GaSBr (#59), sheet, N = 2 layers / PBE0@PBE / ionization energy: 7.35 eV
(010)-oriented ordered Mg0.8Cd0.2O surface (#71), d_slab = 6.5 Å / LDA / ionization energy: 5.29 eV
(11-20)-oriented In2AlPSb2 surface (#156), d_slab = 4.4 Å / GGA-PBEsol / ionization energy: 5.20 eV
(110)-oriented SnSSe surface (#74), d_slab = 8.0 Å / GGA-PBEsol / ionization energy: 5.81 eV
titanium orthosilicate (TiSiO4) (#65), (100) surface, d_slab = 15.6 Å / GGA-PBEsol / ionization energy: 7.52 eV
chalcopyrite AgGaS2 (I-42d), (110) surface, 8.2 Å film / GGA-PBEsol / ionization energy: 6.00 eV
silicon(IV) oxide (SiO2), (100) film, roughly 13 Å in thickness, outermost O sites occupied by S / r²SCAN / ionization energy: 4.53 eV
(100)-oriented ordered PbSe0.8Te0.2 surface (#12), d_slab = 18.9 Å / GGA-PBEsol / ionization energy: 4.48 eV